cubic BaTiO3 (space group Pm-3m) by GGA-PBE -> VRH shear modulus G 107.9 GPa, E_Hill 264.6 GPa, stiffness matrix element C11 278.6 GPa, stiffness matrix element C12 101.7 GPa, stiffness matrix element C44 123.3 GPa [observed: Young's modulus 120 GPa (cubic, ceramic, above Tc), C11 214 GPa (cubic), C12 140 GPa (cubic), C44 108 GPa (cubic, single crystal, paraelectric phase); BaTiO3 (P4mm): shear modulus 38 GPa (ceramic, 298 K, about 99% dense, ultrasonic)]
trigonal Mg3H4O5 (space group #164), under uniaxial strain of -1% in the [1-100] direction by PBEsol+D3 -> harmonic mean of the directional hole effective masses 1.256 m_0